DFT results

Compound	System	Method	Remark	Activation barrier from the separately adsorbed reactants [eV]
the reaction H2O* + Cl* → HCl* + OH* on Si-terminated MnP-type RhSi(011) (axes b < a < c)	-	r²SCAN+rVV10//rev-vdW-DF2	the same calculation in rev-vdW-DF2 missed its lab check; a lower minimum lies just before the saddle; the top lies below the separated reactants or products	0.45
elementary step *Si3H8 + *F → *SiH3SiH2SiH2 + *HF on the Si-terminated (011) surface of IrSi (b < a < c setting)	-	r²SCAN+rVV10//rev-vdW-DF2	the same calculation in rev-vdW-DF2 missed its lab check	1.67
the reaction Rh(acac)(cod)* + O* → Rh(acac)* + cyclo[CH(O)CH2CH2CHCHCH2CH2CH]* on Rh(111)	acac: acetylacetonate, cod: 1,5-cyclooctadiene	rev-vdW-DF2	this method missed its lab check; the path may rise further; only an estimate, as no saddle converged	2.48
AlH3Cl* + MoO2Cl* → MoHO2Cl* + AlH2Cl* on Mo(110)	-	r²SCAN+rVV10//rev-vdW-DF2	the same calculation in rev-vdW-DF2 missed its lab check; a bond is so stretched that an adsorbate may be little more than its pieces; the barrier may be far too high, as the path may not begin at the reactant's lowest pose; the path may not begin at the reactant's pose; only an estimate, as no saddle converged	1.15
reaction CH3NC(CH3)NC* + O* → CH2NC(CH3)NC* + OH* on the Ir(111) surface	-	optB88-vdW//rev-vdW-DF2	the same calculation in rev-vdW-DF2 missed its lab check	1.28
reaction W((CH3)3CN)2* + O* → W(CH3C(CH2)(CH3)N)((CH3)3CN)* + OH* on W(110)	-	r²SCAN+rVV10//rev-vdW-DF2	the same calculation in rev-vdW-DF2 missed its lab check	1.39
reaction Al(CH3CH(CH2)CH3)3Cl* + Ti(N(CH3)2)2Cl* → Ti(CH3CH(CH2)CH3)(N(CH3)2)2Cl* + Al(CH3CH(CH2)CH3)2Cl* on Al-terminated Al3Ti(110)	-	r²SCAN+rVV10//rev-vdW-DF2	the same calculation in rev-vdW-DF2 missed its lab check; only an estimate, as no saddle converged	1.52
the reaction CH2C(CH2)CHO* + O* → CH2C(CH2)CO* + OH* on Ru(10-11)	-	rev-vdW-DF2	this method missed its lab check	1.50
reaction HCl* + O* → OH* + Cl* on Ru/Si-terminated CsCl-type RuSi(110)	-	rev-vdW-DF2	this method missed its lab check	0.09
step from NH3* + Cl* to NH2* + HCl* on the C49-TiSi2(021) slab terminated by silicon (axes chosen so that b > c > a)	-	optB88-vdW//rev-vdW-DF2	the same calculation in rev-vdW-DF2 missed its lab check	1.08
reaction CoCl2* + B* → CoCl* + BCl* on the Co(0001) surface	-	rev-vdW-DF2	this method missed its lab check; the saddle is only one stage's, and another may be higher; a lower path, on which other bonds change too, may exist; DFT didn't follow the whole path	0.41
conversion of adsorbed AlH2 and adsorbed CuI into adsorbed AlH2I and adsorbed Cu on Al-terminated θ-CuAl2(001)	-	optB88-vdW//rev-vdW-DF2	the same calculation in rev-vdW-DF2 missed its lab check; the surface itself rearranges	0.46
the reaction Me-amd* + NH3* → HMe-amd* + NH2* on Ni(111)	HMe-amd: N,N'-dimethylacetamidine, Me-amd: N,N'-dimethylacetamidinate	r²SCAN+rVV10//rev-vdW-DF2	the same calculation in rev-vdW-DF2 missed its lab check	0.98
reaction HCl* + O* → OH* + Cl* on Mo/Si-terminated tetragonal MoSi2(110)	-	rev-vdW-DF2	this method missed its lab check; the saddle has no imaginary mode on a rigid slab	0.18
reaction between adsorbed Al(N(CH3)2)3 and adsorbed TaF5 yielding Al(N(CH3)2)3F and TaF4 adsorbates on aluminum-terminated Al3Ta(110)	-	RPBE//rev-vdW-DF2	the barrier may be too low, as DFT didn't follow the whole path	0.74
reaction between surface-bound Ta(NH2)F3 and one hydrogen adatom to give Ta(NH2)F2 and HF, both adsorbed, on the N-terminated (10-11) face of epsilon-phase TaN	-	RPBE//rev-vdW-DF2	freeing the products takes more than this barrier; a reactant or product has no intact minimum	2.43